{"formula": "KAgAu2S2", "sg": "P-3m1", "xc": "DFT-r2SCAN", "volume per atom [Å³/atom]": 27.0}
{"formula": "FeTlAs", "sg": "P4/mmm", "xc": "DFT-PBE", "volume increase of the magnetic state relative to the nonmagnetic state [%]": 3.00, "ΣM [%]": 0.61}
{"formula": "LiMnCrCl6", "sg": "R3", "xc": "DFT-PBE", "volume per atom [Å³/atom]": 21.9}
{"formula": "Li5Ni2Fe2O10", "sg": "C2", "xc": "r²SCAN+U", "remark": "the magnetic order is undecided", "maximum on-site magnetic moment [μB]": 3.92, "saturation magnetisation μ_0M_s [T]": 0.63, "energy change from FM to the most stable non-FM ordering [meV per magnetic atom]": 0.0}
{"formula": "TlLaMo2O8", "sg": "I-4", "xc": "r²SCANh", "calculated Eg^dir [eV]": 3.26, "density [g/cm3]": 6.00, "E_compound − E_competing phases [meV/atom]": 24}
{"formula": "SrPt2Zn2", "sg": "I4/mmm", "case": "non-spin-polarized", "xc": "DFT-r2SCAN", "volume per atom [Å³/atom]": 19.7}
{"formula": "Rb3SbO4", "sg": "I-42m", "xc": "DFT-r2SCAN", "volume per atom [Å³/atom]": 22.9}
{"formula": "cubic KClO4", "xc": "DFT-r2SCAN", "density [g/cm3]": 2.22, "E_compound − E_competing phases [meV/atom]": 86, "cohesive energy per atom [eV per atom]": 2.93, "experiment": "density = 2.177 g/cm³ (cubic, 613 K, X-ray density, X-ray powder diffraction)"}
{"formula": "NbRhSn half-Heusler", "xc": "DFT-r2SCAN", "density [g/cm3]": 8.91, "E_compound − E_competing phases [meV/atom]": -172, "cohesive energy per atom [eV per atom]": 5.59, "experiment": "density = 9.06 g/cm³ (AgAsMg type, powder, X-ray density)"}
{"formula": "Na5AuSb2", "sg": "R-3m", "xc": "DFT-r2SCAN", "formation energy from the elements [eV per atom]": -0.56}
{"formula": "K2Cu9S6", "sg": "P-31m", "xc": "DFT-r2SCAN", "density [g/cm3]": 3.35, "E_compound − E_competing phases [meV/atom]": 64, "cohesive energy per atom [eV per atom]": 3.64, "density of states at the Fermi level [per eV per atom]": 0.35}
{"formula": "KLi2P", "sg": "Fm-3m", "xc": "DFT-r2SCAN", "formation energy from the elements [eV per atom]": -0.51}
{"formula": "TaO2F", "sg": "P4/mmm", "xc": "DFT-r2SCAN", "density [g/cm3]": 6.37, "E_compound − E_competing phases [meV/atom]": 132, "cohesive energy per atom [eV per atom]": 6.71}
{"formula": "NaLaNiMoO6", "sg": "R3", "xc": "r²SCAN+U", "volume per atom [Å³/atom]": 11.8}
{"formula": "RbBaNbSe4", "sg": "P2_1/m", "xc": "DFT-PBE", "volume per atom [Å³/atom]": 36.4}
{"formula": "CaMg(TeO3)2", "sg": "R3", "xc": "DFT-PBE", "volume per atom [Å³/atom]": 18.7}
{"formula": "Mn3Ni8Cu2Ga3", "sg": "Pmmm", "xc": "DFT-r2SCAN", "E_compound − E_competing phases [meV/atom]": 25, "density of states at the Fermi level [per eV per atom]": 0.37}
{"formula": "CrPt", "sg": "P4/mmm", "case": "no spin", "xc": "DFT-PBE", "formation energy from the elements [eV per atom]": -0.11}
{"formula": "Ba2Pa2O7", "sg": "I4/mmm", "xc": "DFT-r2SCAN", "volume per atom [Å³/atom]": 19.2}
{"formula": "Cs2KGaAs2", "sg": "Ibam", "xc": "DD-r²SCANH with spin-orbit coupling", "calculated band gap [eV]": 1.77}
{"formula": "LiFeS2", "sg": "P1", "xc": "r²SCAN+rVV10", "net magnetic moment μ [μB per atom]": 0.00}
{"formula": "GeS2", "sg": "Fdd2", "xc": "DFT-r2SCAN", "net magnetic moment μ [μB per atom]": 0.00}
{"formula": "Th2ScH6", "sg": "P-3m1", "xc": "r²SCAN+rVV10", "formation energy from the elements [eV per atom]": -0.59}
{"formula": "Ba2TiSnS6", "sg": "P-3m1", "xc": "DFT-HSE06", "calculated band gap [eV]": 1.51}